HfZr2N3 (Cmmm) by r²SCAN (remark: doubtful: it includes the strain energy of another functional's geometry) => energy relative to the Cmcm ordering 2.463 meV per atom